body-centered cubic W / revPBE (remark: doubtful) / density of states within about 0.2 eV of the Fermi level: 0.455 states/eV per atom
GeAl2Te4 [R-3m] / LDA / density of states within about 0.2 eV of the Fermi level: 0.453 states/eV per atom
In2AsBi [P-4m2] / rSCAN / density of states within about 0.2 eV of the Fermi level: 0.401 states/eV per atom / mean Fermi velocity: 10.24 10⁵ m/s
Ta6PtAl [Pm-3] / GGA-PBEsol (remark: doubtful) / density of states within about 0.2 eV of the Fermi level: 1.222 states/eV per atom
ZrBeCTe [R3m] / r2SCAN+rVV10 / density of states within about 0.2 eV of the Fermi level: 0.671 states/eV per atom / mean Fermi velocity: 3.945 10⁵ m/s
ZrHfN2 [Pmmn], under biaxial strain of -1% in the (001) plane / SCAN / density of states within about 0.2 eV of the Fermi level: 0.242 states/eV per atom
HfTiNb2N4 [P2/m], +1.5% biaxial strain in the (001) plane / GGA-PBEsol / density of states within about 0.2 eV of the Fermi level: 0.411 states/eV per atom / energy relative to the unstrained cell: 7.130 meV/atom / mean in-plane stress, positive in tension: 7.082 GPa
PbAu2PAs [Amm2], same cell size and shape as Au2PbPSb / LDA / density of states within about 0.2 eV of the Fermi level: 0.449 states/eV per atom
PbSrO3 [Pm-3m] / GGA-PBE (remark: doubtful) / density of states within about 0.2 eV of the Fermi level: 0.129 states/eV per atom
Ni4GeSi3 [R3], under biaxial strain of -3% in the (0001) plane / GGA-PBEsol (remark: doubtful) / density of states within about 0.2 eV of the Fermi level: 0.398 states/eV per atom
anti-CdI2-type W2C / GGA-PBEsol / density of states within about 0.2 eV of the Fermi level: 0.466 states/eV per atom / mean Fermi velocity: 6.894 10⁵ m/s
AgCo [P63/mmc] / GGA-PBEsol / density of states within about 0.2 eV of the Fermi level: 1.132 states/eV per atom / mean Fermi velocity: 3.103 10⁵ m/s / spin polarisation near the Fermi level: -73.92 % / largest spin moment on one atom: 1.785 μB